First-principles data

diplatinum silicide (P-62m), Cr_Si (site 1 of 2), 11.1% Cr
functional: r²SCAN
DOS near EF (about ±0.4 eV): 0.320 states/eV per atom
spin polarisation in the vicinity of the Fermi level: 28.94 %
total spin magnetic moment of the cell: 3.152 Bohr magnetons
max. atomic spin moment ms: 3.079 Bohr magnetons

Sc3Co2Ga (P4/mmm)
functional: HSEsol
DOS near EF (about ±0.4 eV): 0.323 states/eV per atom
spin polarisation in the vicinity of the Fermi level: 27.69 %
max. atomic spin moment ms: 1.493 Bohr magnetons

ZrTi2Fe3 (P4/mmm), V_Fe[0] (next to 6 Fe, 4 Ti and 4 Zr), 54-atom cell
functional: AM05
remark: doubtful
DOS near EF (about ±0.4 eV): 0.585 states/eV per atom

La12Y3In (P4/mmm), La_Y[0] (site 1 of 2), 32-atom cell
functional: HSE06
DOS near EF (about ±0.4 eV): 1.171 states/eV per atom